DFT-r2SCAN run on CoSbS (P213) finished: wave-like tunneling fraction of the lattice thermal conductivity at 300 K from the Boltzmann transport equation with r2SCAN = 1 %, κ_L anisotropy (max/min) at 300 K from the r²SCAN phonon BTE = 1.00, smallest principal value of the lattice thermal conductivity tensor at 300 K from the Boltzmann transport equation with r²SCAN = 14.68 W/m·K, mean relative phonon linewidth at 300 K (BTE, r2SCAN) = 0.4 %, κ_L along the highest-κ direction at 300 K (r2SCAN, BTE) = 14.68 W/m·K, MFP below which phonons contribute 50% of κ_lat at 300 K (r²SCAN, BTE) = 80.8 nm
DFT-r2SCAN run on rhombohedral AgCdN3O6 (R3, no. 146) finished: cell volume per atom = 19.7 Å^3/atom
r²SCAN+rVV10 run on RbCu3S2 (P-3m1) finished: magnetization M = 0.00 μB per atom
r²SCAN+rVV10 run on monoclinic CaSrIBr3 (P21/c, no. 14) finished: magnetization M = 0.00 μB per atom
r²SCAN+rVV10 run on rhombohedral Sn2CeLi4 (R-3m, no. 166) finished: maximum local magnetic moment = 0.88 μ_B, μ_0M_s = 0.00 T, magnitude of the spin polarisation P at the Fermi energy = 0.0 %, energy gain of the FM state over the most stable alternative spin configuration = -7 meV per magnetic atom
r²SCAN, from the optical spectrum run on YRu2Ge2 (I4/mmm) finished: Drude plasma energy ħω_p = 4.32 eV
DFT-r2SCAN run on hexagonal Sn2Ni3Li (P6/mmm, no. 191) finished: lowest principal resistivity ρ_min at 300 K (phonon scattering only) = 5.43 μΩ-cm, ratio of the resistivity along the least conductive direction to that along the most conductive = 5.11, phonon-limited resistivity at 77 K from the Ziman formula (r2SCAN) = 1.93 μΩ-cm, phonon-limited temperature coefficient of resistivity α (r2SCAN, 300 K) = 0.36 % per K, electron transport lifetime τ_tr at 300 K (Drude model, r2SCAN) = 22.4 fs, plasma energy ħω_p (r2SCAN) = 4.32 eV
r²SCAN+rVV10 run on monoclinic AlZnSbTe (Cc, no. 9) finished: magnetization M = 0.00 μB per atom
r²SCAN+rVV10 run on SnSe (Ama2) finished: magnetization M = 0.00 μB per atom
DFT-HSE06 run on tetragonal NaLaO2 (sodium lanthanum oxide) (I41/amd, no. 141) finished: calculated lowest direct bandgap = 4.63 eV
DFT-HSE06 run on monoclinic NbTiSbO6 (Cc, no. 9) finished: calculated electronic band gap = 3.47 eV
DFT-HSE06 run on Na2S (P63mc) finished: calculated lowest direct bandgap = 3.16 eV
DFT-r2SCAN run on rhombohedral Be16UC9 (R-3m, no. 166) (remark: the magnetic order is undecided) finished: maximum local magnetic moment = 0.94 μ_B, μ_0M_s = 0.00 T, magnitude of the spin polarisation P at the Fermi energy = 0.0 %, energy gain of the FM state over the most stable alternative spin configuration = -23 meV per magnetic atom
DFT-r2SCAN run on Na2SrHgSb2 (Pmc21), temperature: 300 finished: 4ph scattering rate Γ_4ph normalised by the total rate for heat-carrying modes at 300 K (BTE with r2SCAN force constants) = 18 %, MFP below which phonons contribute 50% of κ_lat at 300 K (r²SCAN, BTE) = 7.0 nm
DFT-HSE06 run on CsTlF4 (P4/mmm) finished: calculated lowest direct bandgap = 5.41 eV
PBEsol, of the electrons alone, at long wavelengths run on rhombohedral NbTaK2O6 (R3m, no. 160) finished: optical index n = 2.358, Δn = 0.042 [measured: KTa0.5Nb0.5O3 (alloy): refractive index = 2.275 (film, at 488 nm)]